Crystal & Symmetry & Case & Method & Result \\
\hline
tetragonal Au$_5$CaGa & No. 119 & - & SCAN+rVV10 & density of states within about 0.4 eV of the Fermi level 0.330 states/eV per atom \\
rhombohedral B$_6$Ta$_2$W & No. 166 & - & WC & density of states within about 0.4 eV of the Fermi level 0.364 states/eV per atom; energy of mixing from TaB2 and WB2 in the P6/mmm structure 2.735 meV/atom \\
Ta3WRu2 & P4/mmm & - & DFT (r2SCAN) & density of states within about 0.4 eV of the Fermi level 0.704 states/eV per atom \\
trigonal Al$_2$Rh$_2$Si & No. 164 & - & hybrid DFT (HSE06) & density of states within about 0.4 eV of the Fermi level 0.311 states/eV per atom \\
hexagonal Au$_2$Ga$_2$Sb & No. 194 & neutral antisite Sb on the Au sublattice, calculated in a cell of 30 atoms & r2SCAN+SOC & density of states within about 0.4 eV of the Fermi level 0.330 states/eV per atom \\
orthorhombic MgSr$_5$Zn$_2$ & No. 69 & - & hybrid DFT (HSE06) & density of states within about 0.4 eV of the Fermi level 0.939 states/eV per atom \\
hexagonal N$_2$TeZr$_2$ & No. 194 & - & DFT (r2SCAN) & density of states within about 0.4 eV of the Fermi level 0.092 states/eV per atom \\
tetragonal Ag$_2$Al$_2$Co & No. 107 & - & DFT (PBEsol) & density of states within about 0.4 eV of the Fermi level 0.496 states/eV per atom; spin polarisation near the Fermi level -6.74 %; largest spin moment on one atom 0.444 μB \\